With DFT (r2SCAN), we obtain for Si3Ge (P-4m2) with Bi on 0.521% of the Si sites (1.9×10²⁰ cm⁻³) (ordered alloy, periodic array of neutral dopants, site beside 2 Si and 2 Ge, at the undoped r2SCAN lattice, site symmetry mm2, no spin-orbit coupling) (remark: not checked against measurements; another form is close in energy, and other methods may prefer it) a number of free electrons per dopant of 1. With RPBE, we obtain for B diffusion along the coincidence interface of Mo(110) with Ti-terminated TiN(111) (surface cell ratio 14:13, misorientation 0.8°, ε1 = 0.2% and ε2 = -2.7% in TiN) (remark: the same calculation in r2SCAN missed its lab check; an idealized interface) a segregation energy from its most stable site in bulk Mo (negative if bound) of -1.73 eV. Calculations on Y on Hf's site next to interstitial Cu in monoclinic HfO2 [P21/c] (charge -1, spin 1/2, about C1 symmetry, nucleus: Cu with 3 O at 1.94 to 2.19 Å and 4 Hf at 2.57 to 2.75 Å, part of the defect and with the most spin) with r2SCAN on HSE06 geometries (remark: this charge is never the stable one) yield a net spin on the atom (in its Voronoi cell) of 0.269 electrons. Calculations on an α-In2Se3-type monolayer of AlInSe3 (Se-Al-Se-In-Se from the bottom) (the polar form is the one with its fourfold metal below, in the reversed form with its fourfold metal above, on the polar form's lattice) with DFT (LDA) (remark: not checked against measurements) yield a valence band maximum relative to the vacuum above of -5.409 eV and a conduction band minimum relative to the vacuum above of -4.058 eV. Calculations on a missing O atom complexed with C replacing Si in alpha-quartz SiO2 (total magnetic moment 0 μB for q = +2 and 1 μB for q = +1, metastable configuration at q = +1) with DD-r2SCAN (remark: one charge is never the lowest (negative U); an unsure charge correction; such values missed their lab check) yield a relaxation energy (charge +2, from the geometry of charge +1) of 2.89 eV, a Huang Rhys factor (charge +2, from the geometry of charge +1) of 48, an effective phonon energy (charge +2, along the +2/+1 configuration coordinate) of 57 meV, a relaxation energy (charge +1, from the geometry of charge +2) of 2.19 eV, a Huang Rhys factor (charge +1, from the geometry of charge +2) of 31 and an effective phonon energy (charge +1, along the +2/+1 configuration coordinate) of 65 meV. Calculations on Re replacing C in 3C-SiC (Q = +1 e, N_unpaired = 2, off-site relaxation of Re, free-carrier scattering omitted, N_defect = 1 x 10^20 cm^-3, at 300 K within the RTA) with PBEsol (partly with r2SCAN force constants) + T-matrix and Boltzmann transport (remark: the same calculation in r2SCAN missed its lab check on dopants that give free carriers; the defect's scattering is probably a little low; leaves out scattering by the defect's spin or reorientation; from a small supercell, whose images affect the defect strongly) yield a phonon frequency (below which 50% of the heat is carried) of 2.9 THz and a phonon mean free path (below which 50% of the heat is carried) of 120 nm. With PBEsol (partly with r2SCAN force constants) + T-matrix and Boltzmann transport, we obtain for Na replacing Zn in ZnInGaO4 [R3m] (ordered host, 1×10²⁰ defects per cm³ in charge state -1, excluding free-carrier scattering) (remark: the same calculation in r2SCAN missed its lab check on dopants that give free carriers; the change in the bonds probably reaches beyond the atoms calculated; the real, disordered material conducts heat much less well) a mean phonon-defect scattering rate from the mass change alone (1.5 THz) of 0.22 ns⁻¹. Calculations on a missing Ga atom in zinc-blende GaSb [F-43m] (total magnetization (μB): 1 for q = -2, 0 for q = -3) with DD-r2SCAN + one-dimensional multiphonon theory with HSE06 coupling (remark: depends on the cell's size; other routes probably dominate; such values missed their lab check badly, and real capture can be far faster) yield a direct multiphonon capture cross-section at 300 K (electron capture at charge -2) of 1.6e-18 cm². With hybrid DFT (HSE06), we obtain for Bi replacing In in ZB InP (total magnetization (μB): 0 for q = +2, 1 for q = +1) a transition level above valence band (+2/+1) of 0.29 eV and a transition level below conduction band (+2/+1) of 1.06 eV. Calculations on interstitial Ar in BiSbTe3 [P2/m] (an ordered alloy, in the growth that favours it most, with chemical potentials relative to the elements of 0 eV for Ar) with r2SCAN+rVV10 with HSE06 band edges (remark: an unsure finite-size correction; a lower state may be missing; not converged with the cell's size; not checked against measurements) yield a formation energy with Fermi level at valence band top (charge +2) of 2.72 eV, a formation energy with Fermi level at valence band top (charge 0) of 1.85 eV and a formation energy with Fermi level in mid gap of 1.85 eV. Calculations on C on Ga's site in GaAlSb2 [P-4m2] (an ordered alloy) with hybrid DFT (HSE06) (remark: this method missed its lab check on levels) yield a zero phonon line (hole capture at charge 0) of 0.64 eV, a relaxation energy (hole capture at charge 0) of 0.11 eV, a mean phonon energy (hole capture at charge 0) of 27 meV, a lower bound on the Huang Rhys factor (hole capture at charge 0) of 4.1, a classical barrier to nonradiative capture (hole capture at charge 0) of 0.64 eV and an emission peak if radiative (hole capture at charge 0) of 0.53 eV. Calculations on the band of the N-H stretch of hydrogen-bonded NH bonded to two Si (the higher in wavenumber of 2 such; one mode per cell) at the reacting site before the step N-H* + N-Hf(NH2)3* → (N)2Hf(NH2)2* + NH3 (earlier: HfCl4 binds at N-H and loses Cl as HCl, then NH3 replaces the grafted group's Cl with NH2, releasing HCl (three times)) on (0001) face of beta-Si3N4 carrying 6.0 NH2 sites and 6.0 NH sites per nm² (cell covering 1.5 square nanometres) with rev-vdW-DF2 yield a mean length of the stretching bonds of 1.034 Å. With transition-state theory on r2SCAN+rVV10, we obtain for a single Pd atom adsorbed on TiN(111) with a monolayer of NH in the positions the next N layer would occupy (remark: this method missed its lab check on barriers; an idealized termination; only a scale, as the barrier is under 3 kT) a rate per path of hopping in the easiest direction (100 °C) of 5.7e+10 s⁻¹, a rate per path of hopping in the easiest direction (250 °C) of 1.2e+11 s⁻¹ and a rate per path of hopping in the easiest direction (400 °C) of 1.8e+11 s⁻¹. With r2SCAN+rVV10//rev-vdW-DF2, we obtain for the N2H4* → NH2NH* + H* reaction on toluene-precovered (1.1 toluene/nm²) Mo(110) (1.75 nm² of surface per periodic cell) (remark: the same calculation in rev-vdW-DF2 missed its lab check on clean surfaces' barriers) an activation barrier from the adsorbed reactant of 0.50 eV and a reverse activation barrier from the separately adsorbed products of 1.94 eV. With CCSD(T) with a fixed core hole on r2SCAN+rVV10 geometries, we obtain for an Al atom (bonded to C and 2 Cl) of gaseous dichloro(methyl)aluminium (AlMeCl2) (in the isolated-molecule limit) (remark: its lab check passed, but lacked some of these elements) a core-level Al 2p3/2 binding-energy shift (relative to Al bonded to 3 Cl in gaseous AlCl3) of -1.07 eV. With RPBE//rev-vdW-DF2, we obtain for CH3CH2OH* dissociation to CH2CH2OH* + H* on CH2CHCH2/Rh(111) with 3.0 CH2CHCH2 species/nm² (1.01 nm² of surface per periodic cell) (remark: any barrier to entering the layer is left out) an energy of the transition state relative to the gas-phase reactant of 1.79 eV. With hybrid DFT (HSE06), we obtain for an O atom (bonded to 3 Al at 1.74 to 1.88 Å; 2.5 Å from the defect's centre; 2.0 Å into the amorphous Al2O3 from the interface) at an O vacancy (charge +2; 0.1 Å into the amorphous Al2O3 from the interface) in a stack of amorphous HfO2/amorphous Al2O3 heterostructure (remark: one small model of the interface; includes a wider rearrangement of the stack; atoms move off their sites; a lower structure may be missing) an intrinsic-atomic-orbital (IAO) charge of O (ground state) of -0.90 e. Calculations on an extra Ga atom in amorphous MoN (relaxed from the largest voids, mean over sites) with DFT (r2SCAN) (remark: a learned potential made the glass) yield a Bader charge of Ga (at rest) of 0.69 e, a Bader volume of Ga (at rest) of 13.1 Å³, a magnetic moment of Ga (at rest) of 0 μB and a distance from Ga to its nearest atom (at rest) of 1.98 Å. Calculations on a vacuum-separated Hf0.5Zr0.5O2 (011) slab containing 8 cation planes and constructed from the non-centrosymmetric orthorhombic structure (space group Pca2_1) (1 HF adsorbed for every 37 Å² of each face, alternately stacked Hf and Zr planes, polar direction parallel to c) with r2SCAN on r2SCAN+rVV10 geometries (remark: not checked against measurements; includes the effect of the field from its faces' net charge; the bare film is only metastable; it may have no barrier to the lower form; only metastable) yield an energy change from the bare film (per HF taken up, negative if favorable) of -2.544 eV. Calculations on a surface Zn atom (bonded to 3 O, and to N of the adsorbate; 0.1 Å above the adsorbate-free surface's top heavy atom; one of 2 alike) beside the adsorbed product of the step SiH(NMe2)3 → SiH(NMe2)2* + NMe2* on pristine (10-10)-oriented slab of wurtzite-phase ZnO (surface coverage 0.75 nm⁻²) with r2SCAN ΔSCF on r2SCAN+rVV10 geometries (remark: its lab check passed, but had no case like this; the product may have lower forms) yield a core-level Zn 2p3/2 binding-energy shift (relative to the substrate's own line) of -0.17 eV, an initial-state part of the Zn 2p3/2 shift (relative to the substrate's own line) of -0.12 eV and a final-state (screening) part of the Zn 2p3/2 shift (relative to the substrate's own line) of -0.05 eV. With hybrid DFT (HSE06), we obtain for Ti replacing Al complexed with Ge replacing Al in w-AlN (charge +1, spin 1/2, about Cs symmetry, nucleus: N with 3 Al at 1.85 to 1.89 Å and 1 Ti at 2.03 Å, 2.03 Å from the atom with the most spin) an isotropic ¹⁴N hyperfine coupling a of -1.92 MHz, an axial ¹⁴N hyperfine coupling b (A∥ = a + 2b) of 1.48 MHz, a quadrupole coupling eQVzz/h of ¹⁴N of 0.46 MHz, a field-gradient asymmetry η of 0.81, a net spin on the atom (in its Voronoi cell) of 0.031 electrons and a net s spin on the atom (in its PAW sphere) of -0.001 electrons. Calculations on a single Sb atom adsorbed at a close-packed step of V(110) with transition-state theory on r2SCAN+rVV10 with PBEsol's prefactor (remark: this method missed its lab check on barriers) yield a rate per path of descending the step by a hop (25 °C) of 3.3e-09 s⁻¹, a rate per path of descending the step by a hop (100 °C) of 5e-05 s⁻¹, a rate per path of descending the step by a hop (250 °C) of 2.9 s⁻¹ and a rate per path of descending the step by a hop (400 °C) of 1300 s⁻¹. Calculations on a Zn atom (bonded to 4 O; to 5 O without the defect; 2.62 Å from the defect) at an O vacancy holding two H (charge +2; as one H on metal and a hydroxyl; the missing O was bonded to 2 In and 2 Zn; nearest metals Zn at 1.9 Å, In at 2.2 Å, In at 2.5 Å, Zn at 2.6 Å and Ga at 3.3 Å) in amorphous 1:1:2 indium-gallium-zinc oxide with DFT (r2SCAN) (remark: such values missed their lab check; a learned potential made the glass) yield a quadrupole coupling C_Q of ⁶⁷Zn of 20.5 MHz and a field-gradient asymmetry η of 0.74. With DFT (r2SCAN), we obtain for Ti replacing Hf complexed with N replacing O in hafnon (HfSiO4) (net charge +1 e) a Bader charge of O (one atom 3.9 Å from the defect's centre) of -1.48 e, a Bader charge of O (one atom 4.1 Å from the defect's centre) of -1.50 e and a Bader charge of O (one atom 5.4 Å from the defect's centre) of -1.48 e. With ωB97X-D3(BJ), we obtain for the encounter complex of the gas-phase protolysis Sc(N(CH3)2)3 + CH3OH → Sc(N(CH3)2)2(CH3O) + HN(CH3)2 (S = 0) a H-N distance (bond that the reaction forms) of 2.72 Å and a H-N Mayer bond order (bond that the reaction forms) of 0.00. With BEEF-vdW on rescaled rev-vdW-DF2 geometries, we obtain for Nb_Si defect 4.5 Å beneath the Mo/Si-terminated tetragonal MoSi2(110) surface (remark: the same calculation in rev-vdW-DF2 missed its lab check on pure metals) a substitution energy (Nb taken from solid Nb, Si returned to solid Si) of 2.31 eV. Calculations on cleavage of AlH(CH3)2* into Al(CH3)2* and H* on NiAl(110) with Al/Ni termination and 3.0 preadsorbed EtCp per nm² (1.64 nm² of surface per periodic cell) with optB88-vdW//rev-vdW-DF2 (remark: the same calculation in rev-vdW-DF2 missed its lab check on clean surfaces' barriers; the layer rearranges into a higher form than its reference, and a lower one may exist) yield an activation barrier from the adsorbed reactant of 0.20 eV and a reverse activation barrier from the separately adsorbed products of 0.04 eV. Calculations on Ag replacing Zr in antiferroelectric PbZrO3 with DFT (r2SCAN) yield a Bader charge of the Ag atom (defect charge +1) of 1.53 e, a Bader charge of the Ag atom (defect charge 0) of 1.39 e, a Bader charge of the Ag atom (defect charge -2) of 1.00 e and a Bader charge of the Ag atom (defect charge -3) of 0.62 e. With rev-vdW-DF2, we obtain for the reaction SiCl2(CH3)2* → SiCl2CH3* + CH3* on Ni(111) (remark: this method missed its lab check; only an estimate, as no saddle converged; further bonds break past the saddle) an activation barrier from the adsorbed reactant of 0.43 eV and an energy of the transition state relative to the gas-phase reactant of -0.11 eV. Calculations on the reaction Al(CH3)3* → Al(CH3)2* + CH3* on Al-terminated θ-CuAl2(001) precovered with 2.2 Me-amd per nm² (1.83 nm² cell, Me-amd: N,N'-dimethylacetamidinate) with rev-vdW-DF2 (remark: this method missed its lab check on clean surfaces' barriers; the layer has a lower arrangement that the search missed; the clean surface's cell may differ in width) yield an energy of the transition state less that on the clean surface, both relative to the gas of 0.10 eV. With DD-PBE0 on HSE06 geometries, we obtain for vanadium replacing Si in sinoite (Si2N2O) (charge 0, spin 1/2, about C1 symmetry, nucleus: N with 2 Si at 1.71 to 1.72 Å and 1 V at 1.84 Å, 1.84 Å from the atom with the most spin) (remark: the sign means little, as η is near 1) a quadrupole coupling eQVzz/h of ¹⁴N of 0.71 MHz. With hybrid DFT (HSE06), we obtain for Na replacing Al in alpha-Al2O3 [R-3c] (total magnetization (μB): 2 for q = 0, 1 for q = -1) (remark: such values missed their lab check) a relaxation energy (charge 0, from the geometry of charge -1) of 1.05 eV, a Huang Rhys factor (charge 0, from the geometry of charge -1) of 15, an effective phonon energy (charge 0, along the 0/-1 configuration coordinate) of 59 meV, a relaxation energy (charge -1, from the geometry of charge 0) of 1.37 eV, a Huang Rhys factor (charge -1, from the geometry of charge 0) of 18 and an effective phonon energy (charge -1, along the 0/-1 configuration coordinate) of 67 meV.